Formula	Symmetry	System	Functional	Remark	Only stable charge state [e]
MgZnSe2	P-4m2	Ca on Zn's site, an ordered alloy	r²SCAN+rVV10 with HSE06 band edges	-	0.00
rock-salt PbSe	Fm3̄m, no. 225	Zn_Pb center	r²SCAN+rVV10 with HSE06 band edges	this method missed its lab check	0.00
ordered Ga₀.₂₅Al₀.₇₅P	P4̄3m, no. 215	As_P center, ordered alloy	r²SCAN with HSE06 band edges	-	0.00
ordered Mg₀.₁₂₅Zn₀.₈₇₅Se	F4̄3m, no. 216	Cd_Zn center, atomically ordered alloy, substitution at the 4b Wyckoff site, 4 neighbouring Se atoms, average site–Se distance 2.47 Å	r²SCAN with HSE06 band edges	-	0.00
cubic ZnS	-	Mn_Zn center	HSE06	this method missed its lab check	0.00
MgZn3Se4	P-43m	S on Se's site, an ordered alloy	HSE06	-	0.00